Simulation summary

Within r2SCAN+rVV10, the (0001) face of K2Sc6Te9 (P-31m) is found to have a surface energy of 0.34 J m-2.
CaLu2O4 (Cmcm) was studied in r2SCAN meta-GGA, where its D_calc equals 8.08 g/cm³, its formation energy with respect to competing phases equals 44 meV per atom and its cohesive energy equals 6.79 eV/atom. Experiment gives CaLu2O4 (CaFe2O4 type, Pnma) a density of 8.09 g/cm³ (single crystal, X-ray diffraction).
Zn4InAsSe4 (R3m) was studied in HSE06 hybrid DFT, where its calculated minimum direct band gap equals 1.13 eV and its calculated E_gap with SO coupling equals 0.99 eV.
The (001) face of BaSr11Fe8O24 (C2/m) was studied in r2SCAN+U, where its IP equals 4.23 eV.